At the r²SCAN + T-matrix and Boltzmann transport level, Ge incorporated on the Ga sublattice in rhombohedral indium gallium zinc oxide [R3m] (ordered structure, charge state +1, phonon-carrier scattering neglected, defect concentration 1×10²⁰ cm⁻³, directionally averaged) (remark: this method missed its lab check on dopants that give free carriers; the defect's scattering is probably a little low; the real, disordered material conducts heat much less well) shows a lattice thermal conductivity at 300 K with a boundary scattering length of 20 nm of 5.64 W m-1 K-1, a lattice thermal conductivity at 300 K with a boundary scattering length of 100 nm of 10.2 W m-1 K-1 and a lattice thermal conductivity at 300 K with a boundary scattering length of 1000 nm of 17.3 W m-1 K-1.

According to DFT (PBEsol), the band of the Si-C stretch of CH3 bonded to Si (mixed with the motion of the slab's own bonds; 4 modes per cell) on amorphous SiO2 with 4.1 Si-CH3 per nm² (1.5 nm² surface cell) (remark: not checked against measurements; one small patch, and a learned potential made the glass; less sure, as it couples to atoms that were held) has an out-of-plane IR intensity per cell of 62 km/mol.